We ran DFT-LDA on WZ AlAs and found that its lowest optical phonon at the zone centre (negative if imaginary) is 67.84 cm⁻¹ and its mean electronic relative permittivity is 9.533. In the lab, AlAs (zincblende, F-43m) shows an electronic permittivity of 8.16.

When TiZrSiN (R3m) is calculated with DFT-LDA, the lowest optical phonon at the zone centre (negative if imaginary) is 167.1 cm⁻¹.

When NiMg₃Si₂O₈ (Pmc2₁) is calculated with SevenNet-l3i5 (machine-learned potential), the lowest optical phonon at the zone centre (negative if imaginary) is 95.47 cm⁻¹.

When AlNi₂Ge (Fm3̄m) (at the lattice parameters of Ni₂MnGe) is calculated with DFT (PBE), the lowest optical phonon at the zone centre (negative if imaginary) is 129.7 cm⁻¹.

We ran PET-OMat-S (machine-learned potential) on CdHgBe2Te4 (P3m1) and found that its lowest optical phonon at the zone centre (negative if imaginary) is 22.37 cm⁻¹.

We ran SevenNet-l3i5 (machine-learned potential) on ordered CoSi₀.₂₅Ge₀.₇₅ (R3) and found that its lowest optical phonon at the zone centre (negative if imaginary) is 128.3 cm⁻¹.

We ran SevenNet-l3i5 (machine-learned potential) on AgCu2Al2 (R3m) and found that its lowest optical phonon at the zone centre (negative if imaginary) is 56.18 cm⁻¹.

We ran PET-OMat-S (machine-learned potential) on HgMnS₂ (P4̄m2) (remark: not the ground state) and found that its lowest optical phonon at the zone centre (negative if imaginary) is 42.39 cm⁻¹.

When ordered W₀.₅Mo₀.₅ (Cmme) (12 GPa) is calculated with PET-OMat-S (machine-learned potential), the lowest optical phonon at the zone centre (negative if imaginary) is 106.8 cm⁻¹.

We ran DFT (PBEsol) on ordered AlAs₀.₄Sb₀.₆ (I4̄m2) ((001) in-plane biaxial strain of +1%) and found that its lowest optical phonon at the zone centre (negative if imaginary) is 53.58 cm⁻¹.

We ran SevenNet-l3i5 (machine-learned potential) on NiPt₂CoGe₄ (Pm) and found that its lowest optical phonon at the zone centre (negative if imaginary) is 64.57 cm⁻¹.

We ran PET-OMat-S (machine-learned potential) on NbFeBa₂O₆ (P4/mmm) (remark: not the ground state) and found that its lowest optical phonon at the zone centre (negative if imaginary) is -107.5 cm⁻¹.

When rock-salt YSe ((001) in-plane biaxial strain of -2.4%) is calculated with MACE-MPA-0 (machine-learned potential), the lowest optical phonon at the zone centre (negative if imaginary) is 163.3 cm⁻¹.

We ran GFN1-xTB (tight binding) on ordered Ge₀.₇₅Si₀.₂₅ (C2/m) (uniaxially strained by +2% along [001]) and found that its lowest optical phonon at the zone centre (negative if imaginary) is 54.33 cm⁻¹.

We ran non-SCC DFTB (tight binding) on beta-quartz SiO₂ ((101̄0) in-plane biaxial strain of +3%) and found that its lowest optical phonon at the zone centre (negative if imaginary) is 54.41 cm⁻¹.

We ran PBE+D3 on AgLiClBr (P4/mmm) ((100) in-plane biaxial strain of +2.4%) and found that its lowest optical phonon at the zone centre (negative if imaginary) is -138.2 cm⁻¹.

We ran DFT-LDA on B₂PSb (R3m) (8 GPa) and found that its lowest optical phonon at the zone centre (negative if imaginary) is 144.1 cm⁻¹.

We ran r2SCAN meta-GGA on TiCo (Pm-3m) (+1.5% biaxial strain in the (001) plane) and found that its lowest optical phonon at the zone centre (negative if imaginary) is 235.5 cm⁻¹.

When alpha-MgCl2 (R-3m) is calculated with PBE+D3(BJ), the lowest optical phonon at the zone centre (negative if imaginary) is 155.7 cm⁻¹, the mean electronic relative permittivity is 2.879, the long-wavelength refractive index (mean over directions) is 1.697 and the birefringence (extraordinary less ordinary index) is -0.080. Measurements on it find a refractive index of 1.675 (at 589 nm).

When rock-salt ScN ((001) in-plane biaxial strain of -2%) is calculated with DFT (PBEsol), the lowest optical phonon at the zone centre (negative if imaginary) is 252.7 cm⁻¹.

When HfZr2Nb2N5 (R3m) is calculated with PET-MAD-S 1.6 (machine-learned potential), the lowest optical phonon at the zone centre (negative if imaginary) is 84.60 cm⁻¹.

When OsZrCa₃O₇ (I4mm) is calculated with SevenNet-0 (machine-learned potential), the lowest optical phonon at the zone centre (negative if imaginary) is -110.8 cm⁻¹.

When LiNa₂SbO₄ (P6̄m2) ((0001) in-plane biaxial strain of -0.5%) is calculated with MACE-MPA-0 (machine-learned potential), the lowest optical phonon at the zone centre (negative if imaginary) is 96.33 cm⁻¹.

When SnPb₃STe₃ (P4/mmm) is calculated with SevenNet-l3i5 (machine-learned potential), the lowest optical phonon at the zone centre (negative if imaginary) is -82.29 cm⁻¹.